Relaxed structures from a DFT study of a recoiling S atom in WS2; 2H polytype, bonded to 3 W, 150-atom cell at 0 K, at r2SCAN+rVV10's lattice, 38° from pointing at a bonded neighbour, on a line that passes 0.9 Å from the S atom 3.0 Å ahead

They can include metastable forms, forms that only their symmetry keeps from distorting, and reference structures, such as a clean host or a free molecule. Many lattices were held, and may come from another functional. Learned potentials proposed many of the starting structures, and made any amorphous part.

A supercell after a recoil (100 S and 50 W atoms), relaxed in r2SCAN:
150
Lattice="6.3462 5.4959 -12.4532 1.5865 8.2439 12.4532 15.8654 0 0" pbc="T T T"
S 7.855 6.365 -10.935
S 10.988 6.368 -10.941
S 14.154 6.372 -10.902
S 20.524 6.39 -10.858
S 17.381 6.4 -10.64
W 10.984 4.544 -9.358
W 9.426 7.305 -9.378
W 12.538 7.3 -9.374
W 22.178 7.316 -9.378
W 14.134 4.525 -9.346
W 17.275 4.451 -9.256
W 7.84 4.555 -9.338
W 20.531 4.574 -9.275
W 15.636 7.28 -9.261
W 19.075 7.38 -9.202
S 15.656 3.476 -7.773
S 9.419 3.639 -7.775
S 12.553 3.612 -7.792
S 7.873 6.401 -7.799
S 10.969 6.382 -7.804
S 13.985 6.365 -7.774
S 20.724 6.418 -7.755
S 6.272 3.644 -7.745
S 18.932 3.641 -7.72
S 16.585 5.943 -7.483
S 18.203 6.888 -6.949
S 11.075 4.59 -4.647
S 14.272 4.592 -4.648
S 17.468 4.607 -4.611
S 4.795 4.685 -4.56
S 7.868 4.663 -4.588
S 9.406 7.327 -4.597
S 12.663 7.329 -4.64
S 15.887 7.341 -4.603
S 7.859 9.99 -4.589
S 17.488 10.05 -4.577
S 11.058 10.055 -4.629
S 14.273 10.068 -4.627
S 20.651 9.998 -4.55
S 19.189 7.363 -4.449
W 3.174 3.684 -3.055
W 9.497 3.68 -3.076
W 12.675 3.668 -3.096
W 15.857 3.67 -3.084
W 11.072 6.412 -3.078
W 14.266 6.417 -3.078
W 12.667 9.156 -3.08
W 6.336 3.696 -3.028
W 17.474 6.422 -3.028
W 7.853 6.454 -2.978
W 6.34 9.088 -2.959
W 9.475 9.144 -3.043
W 15.86 9.162 -3.049
W 19.066 9.169 -2.954
W 4.836 6.45 -2.909
S 3.152 1.828 -1.524
S 6.331 1.825 -1.511
S 9.507 1.838 -1.523
S 12.678 1.836 -1.537
S 15.849 1.831 -1.536
S 7.94 4.593 -1.473
S 11.096 4.579 -1.528
S 14.261 4.578 -1.531
S 17.435 4.572 -1.504
S 9.503 7.312 -1.477
S 12.669 7.324 -1.524
S 15.846 7.324 -1.499
S 7.913 10.089 -1.47
S 11.086 10.079 -1.518
S 14.249 10.079 -1.516
S 17.421 10.097 -1.465
S 4.744 4.572 -1.441
S 19.042 7.315 -1.4
S 20.656 10.106 -1.43
S 6.368 7.339 -1.343
S 3.105 3.65 1.52
S 15.8 3.652 1.505
S 14.18 6.411 1.519
S 17.384 6.401 1.523
S 12.571 9.123 1.548
S 15.749 9.122 1.515
S 10.986 11.861 1.548
S 14.155 11.865 1.537
S 9.436 3.61 1.61
S 12.602 3.631 1.592
S 6.272 3.66 1.55
S 4.693 6.4 1.558
S 7.85 6.383 1.59
S 11.001 6.36 1.588
S 6.259 9.146 1.593
S 9.412 9.126 1.582
S 18.979 9.141 1.553
S 7.81 11.885 1.594
S 17.336 11.865 1.554
S 20.516 11.908 1.617
W 4.673 4.561 3.104
W 7.847 4.551 3.147
W 14.232 4.599 3.075
W 17.383 4.566 3.074
W 6.26 7.305 3.142
W 9.427 7.3 3.148
W 12.601 7.302 3.113
W 15.779 7.301 3.078
W 18.958 7.304 3.105
W 11.003 10.044 3.126
W 14.165 10.032 3.095
W 17.331 10 3.08
W 11.028 4.545 3.17
W 7.841 10.052 3.152
W 20.536 10.061 3.151
S 3.083 3.639 4.646
S 15.819 3.66 4.636
S 17.366 6.385 4.648
S 15.752 9.103 4.649
S 6.23 3.63 4.671
S 9.42 3.626 4.726
S 12.721 3.796 4.692
S 4.662 6.381 4.68
S 7.84 6.383 4.708
S 11.026 6.397 4.703
S 14.217 6.409 4.654
S 6.255 9.133 4.711
S 9.433 9.134 4.707
S 12.6 9.127 4.677
S 18.931 9.119 4.672
S 3.142 7.311 7.803
S 6.327 7.329 7.812
S 9.512 7.323 7.823
S 12.683 7.305 7.827
S 15.841 7.307 7.812
S 4.755 10.102 7.816
S 7.917 10.116 7.833
S 11.078 10.089 7.811
S 14.259 10.075 7.798
S 17.44 10.082 7.801
W 1.559 6.398 9.376
W 4.733 6.407 9.365
W 7.914 6.412 9.374
W 11.097 6.412 9.399
W 14.276 6.406 9.401
W 3.158 9.159 9.359
W 6.329 9.167 9.372
W 9.503 9.167 9.376
W 12.675 9.161 9.366
W 15.85 9.159 9.358
S 3.151 7.33 10.921
S 6.319 7.329 10.923
S 9.494 7.336 10.937
S 12.682 7.347 10.948
S 15.86 7.344 10.935
